{"compound": "VCd3", "space_group": "Pm-3m", "system": "-1.5% uniaxial strain along [110]", "method": "AM05", "remark": "not the ground state", "average DOS within approximately ±0.2 eV of the Fermi level [states/eV per atom]": 1.025, "average Fermi velocity [10⁵ m/s]": 2.910, "spin polarisation near the Fermi level [%]": 26.14, "highest spin magnetic moment among all atomic sites [Bohr magnetons]": 2.438, "strain energy [meV atom⁻¹]": 1.115, "uniaxial stress (+ tensile, − compressive) [GPa]": -1.279}
{"compound": "NiTa2Ge2", "space_group": "C2/m", "method": "r²SCAN", "atomic volume [Å³/atom]": 14.9}
{"compound": "SiH2Br2", "space_group": "#15", "system": "at 2 GPa", "method": "rVV10", "electron effective mass m* [m_e]": 0.49}
{"compound": "Ca2RuCoSn4 intermetallic", "space_group": "#38", "system": "(001) plane strained biaxially by +0.5%", "method": "r²SCAN", "distance from Ru to its farthest first-shell neighbor [Å]": 3.253, "perpendicular strain ε_⊥ along the (001) normal [%]": -0.359}